First-principles data

## HfTaGe in P4/nmm
r²SCAN results
atomic volume: 18 Å³/atom